Computed values

RbSbF6 in Fm-3m, on the lattice of CsSbF6 by DFT-HSE06 (remark: doubtful: two programs disagree under PBEsol) => average distance from the Rb site to its 6 nearest neighbors 2.994 Å